First-principles data

- HfZr3O8 (C222): LDA (remark: doubtful) hole conductivity effective mass (directional harmonic mean) 1.146 m₀
- cubic ZrO2 (Fm-3m), at 7.5 GPa: WC hole conductivity effective mass (directional harmonic mean) 0.704 m₀
- MgZnHf2O6 (R3), -0.8% biaxial strain in the (0001) plane: r²SCAN (remark: doubtful) hole conductivity effective mass (directional harmonic mean) 2.279 m₀
- AlB₃N₂As₂ (No. 25): rev-vdW-DF2 hole conductivity effective mass (directional harmonic mean) 0.293 m₀
- MgTiO3 (P4mm): GGA-PBEsol (remark: doubtful) hole conductivity effective mass (directional harmonic mean) 1.387 m₀
- LiMnAsO4 (Pnma), -0.5% uniaxial strain along [001]: GGA-PBE (remark: not the ground state) hole conductivity effective mass (directional harmonic mean) 2.192 m₀, maximum site-projected spin moment 4.136 Bohr magnetons, energy difference ΔE with respect to the unstrained lattice 0.120 meV per atom, uniaxial tensile stress (negative in compression) -0.676 GPa
- SnCdS₂ (No. 160), under uniaxial strain of +1.5% in the [11̄00] direction: r2SCAN+rVV10 hole conductivity effective mass (directional harmonic mean) 0.501 m₀, energy difference ΔE with respect to the unstrained lattice 0.545 meV per atom, uniaxial tensile stress (negative in compression) 0.489 GPa
- O3-NiO₂, under biaxial strain of -1.2% in the (0001) plane: PBE+D3(BJ) hole conductivity effective mass (directional harmonic mean) 3.479 m₀, energy difference ΔE with respect to the unstrained lattice 3.861 meV per atom, half-trace of the in-plane stress tensor (compression negative) -4.495 GPa
- GeSi₂N₄ (No. 11), under biaxial strain of +1% in the (001) plane: vdW-DF hole conductivity effective mass (directional harmonic mean) 1.101 m₀
- AlOCl (P2/c), on the lattice of FeOCl: LDA hole conductivity effective mass (directional harmonic mean) 1.741 m₀
- NiKPS₄ (No. 136), under biaxial strain of +1% in the (001) plane: GGA-PBEsol (remark: doubtful) hole conductivity effective mass (directional harmonic mean) 4.364 m₀
- AlB₃N₄ (No. 44), P = 6 GPa: GFN1-xTB (tight binding) (remark: doubtful: the gap is so narrow that the bands may be inverted) hole conductivity effective mass (directional harmonic mean) 1.292 m₀